Calculated properties

| crystal | space group | method | result |
|---|---|---|---|
| orthorhombic Sb3AsS6 | Pmc2_1, No. 26 | HSE06+SOC | undoped Seebeck coefficient with scattering by density of states (900 K) -777 μV/K |
| triclinic barium aluminum oxide (Ba3Al4O9) | P-1, No. 2 | DFT (r2SCAN) | rms displacement at 298 K (O, a) 0.101 Å; rms displacement at 298 K (O, b) 0.100 Å; rms displacement at 298 K (O, c) 0.104 Å |